DFT results

* Cr₃Si [#223], biaxially strained by -2.4% in the (110) plane: r²SCAN density of states within about 0.2 eV of the Fermi level 0.626 states/eV per atom, energy relative to the unstrained cell 23.19 meV/atom, mean in-plane stress, positive in tension -14.32 GPa
* CdB [R-3m]: r²SCAN+rVV10 density of states within about 0.2 eV of the Fermi level 0.262 states/eV per atom, mean Fermi velocity 9.390 10⁵ m/s, Drude plasma energy (mean over directions) 8.146 eV, Drude plasma energy (in the basal plane) 8.331 eV, Drude plasma energy (along c) 7.763 eV, resistivity times mean free path, ρλ (mean over directions) 9.293 10⁻¹⁶ Ω m²
* Ru₂V [#71], biaxially strained by +0.8% in the (100) plane: GGA-PBEsol density of states within about 0.2 eV of the Fermi level 1.380 states/eV per atom, mean Fermi velocity 3.272 10⁵ m/s, energy relative to the unstrained cell 2.523 meV/atom, mean in-plane stress, positive in tension 4.000 GPa
* Al₄LaTi₅ [#123]: r²SCAN density of states within about 0.2 eV of the Fermi level 1.000 states/eV per atom
* Ca2AuMg [P4/mmm], on the lattice of Ca2AuAg: r²SCAN density of states within about 0.2 eV of the Fermi level 0.734 states/eV per atom, mean Fermi velocity 5.168 10⁵ m/s
* As₂GaN₂Sb₃ [#38], same cell size and shape as In₃GaN₂As₂: r²SCAN+rVV10 density of states within about 0.2 eV of the Fermi level 0.401 states/eV per atom
* AgAlSn [#216]: HSE density of states within about 0.2 eV of the Fermi level 0.276 states/eV per atom, mean Fermi velocity 12.92 10⁵ m/s, shear modulus (Hill average) 12.65 GPa, Young's modulus (Hill average) 35.73 GPa, elastic constant C11 77.01 GPa, elastic constant C12 63.07 GPa
* InPd [#194]: LDA (VWN) density of states within about 0.2 eV of the Fermi level 0.368 states/eV per atom